Zr(CH3O)(MeCp)2 adsorbed on Si-terminated ZrSi2(021) (axes c < a < b) by rev-vdW-DF2 -> shortest adsorbate-to-substrate Zr–Si bond distance 2.81 Å, shortest bond from adsorbate Zr to surface Zr 3.85 Å, shortest adsorbate-to-substrate O–Si bond distance 1.82 Å, largest Zr-C bond length inside the adsorbate 2.62 Å, maximum C–C bond distance in the adsorbate 1.50 Å, intramolecular Zr–O bond length of the adsorbed species 2.21 Å